compound & symmetry & case & functional & remark & result \\
\hline
Si & - & fluorine hopping between interstitial positions, path: the lowest for long-range travel, charge -1 & PBEsol & - & migration energy ΔE$_{m}$ 0.55 eV \\
baddeleyite (ZrO$_{2}$) & - & diffusion of zirconium-site germanium via zirconium vacancies, path: the lowest for long-range travel along one line, charge -4 & PBEsol & not checked against measurements & migration energy ΔE$_{m}$ 2.39 eV \\
cubic ZrN & Fm$\bar{3}$m & tantalum hopping between interstitial positions & optB86b-vdW on r²SCAN geometries & not checked against measurements & migration barrier in all three dimensions 1.15 eV; solution energy at the highest saddle point, relative to bulk Ta 11.79 eV \\
tetragonal CuAl$_{2}$ & I4/mcm & silicon diffusion via vacancies, on the Al sublattice, in a pair with one Al vacancy & PBEsol on r²SCAN geometries & not checked against measurements; an upper bound; activation energies built on it missed their lab check & migration barrier in all three dimensions 0.92 eV; E$_{saddle}$,max (solute hops) − E$_{min}$ (solute–vacancy pair) 0.80 eV \\
cubic TiN & Fm$\bar{3}$m & gold diffusion via vacancies, on the N sublattice, in a pair with one N vacancy & PBEsol on r²SCAN geometries & not checked against measurements; activation energies built on it missed their lab check & migration barrier in all three dimensions 3.49 eV; E$_{saddle}$,max (solute hops) − E$_{min}$ (solute–vacancy pair) 2.27 eV \\
monoclinic ordered Hf$_{0.5}$Zr$_{0.5}$O$_{2}$ & Pc & beryllium hopping between interstitial positions, an ordered alloy, path: the lowest for long-range travel along one line, charge +2 & HSE06 & not checked against measurements & migration energy ΔE$_{m}$ 0.93 eV \\
Zr adatom on the mixed Si/Zr-terminated Zr$_{2}$Si(211) surface (CuAl$_{2}$ structure) & - & non-reconstructed surface, lowest-γ termination & PBEsol & the same calculation in r2SCAN missed its lab check on pure metals' adatoms; a lower path may exist; uses lower magnetic states in which it wasn't relaxed; this ideal face wouldn't be stable in equilibrium & activation energy for migration across [$\bar{1}$11] 1.72 eV; effective diffusion barrier across [$\bar{1}$11], formation energy plus migration barrier, stoichiometric crystal at 300 °C 2.70 eV \\
the Si vacancy on Si/Zr-terminated C49 ZrSi2(001) & - & ideal cut & r2SCAN & this method missed its lab check on pure metals' adatoms; this ideal face wouldn't be stable in equilibrium & migration energy barrier in the [100] direction 0.98 eV; diffusion activation energy parallel to [100], including the defect formation energy, for the stoichiometric crystal at 300 °C 1.87 eV; migration barrier along [100] relative to the lowest metastable state on the path 0.59 eV \\